Within HSE06 on r²SCAN geometries, an O atom (bonded to 2 In, 1 Ga and 1 Zn; 3.87 Å from the defect) at an O vacancy holding one H (charge +1; as H on metal; the missing O was bonded to 1 In, 1 Ga and 1 Zn; nearest metals In at 1.9 Å, Ga at 2.3 Å, Zn at 2.4 Å, In at 2.8 Å and In at 3.4 Å) in amorphous InGaZnO4 (remark: such values missed their lab check; a learned potential made the glass) is found to have a ¹⁷O quadrupole coupling C_Q (eQV_zz/h) of -2.36 MHz.